Calculated properties

Ge(111):Cl, reaction P(SiH3)3(g) + Cl* → P(SiH3)2* + SiH3Cl(g) (exchange with a surface group; the two bonds swap partners) at a surface Ge atom, 1.25 nm² cell / HSE06-D3(BJ)//r2SCAN+rVV10 with a CCSD(T) cluster correction (remark: not checked against measurements) / adsorption energy before reaction (negative if bound) -0.41 eV / reaction energy (from the separated reactants to the separated products) -0.17 eV / reaction energy (from the separated reactants to the adsorbed products, before desorption) -0.42 eV / desorption energy of the gaseous product 0.25 eV
alpha-cristobalite SiO₂ (101) surface, single silanol coverage 4.9 /nm², reaction O-SbCl2* + H2O → O-SbCl(OH)* + HCl (co-reactant's ligand exchange; following O-H* + SbCl3 → O-SbCl2* + HCl; the grafted Sb is bonded to one O of the surface), 1.63 nm² cell / RPBE//r2SCAN+rVV10 (remark: not checked against measurements) / adsorption energy before reaction (negative if bound) -0.38 eV / reaction energy (from the separated reactants to the separated products) 0.45 eV / reaction energy (from the separated reactants to the separated products, at the best site found) 0.33 eV / reaction energy (from the separated reactants to the adsorbed products, before desorption) 0.29 eV / desorption energy of the gaseous product 0.15 eV